DFT results

## cubic indium arsenide InAs in Pa-3, tin substituting for indium, 1 of 16 replaced
optB86b-vdW results
remark: doubtful: it includes the strain energy of another functional's geometry
energy of substitution: 0.4 eV